Compound	Case	Theory	Remark	Ni-C distance in the transition state (breaking bond) [Å]	Magnitude of the transition state's imaginary frequency (rigid slab) [cm-1]	Net Bader charge on the adsorbate in the transition state [e]	Zero-point correction to the forward barrier [eV]
reaction Ni(CO)3* → Ni(CO)2* + CO* on Al/Ni-terminated NiAl(110) precovered with 5.3 Al(CH3) per nm²	in-plane cell area 0.94 nm²	rev-vdW-DF2	the barrier may be too low, as DFT didn't follow the whole path	2.73	136	-1.42	-0.03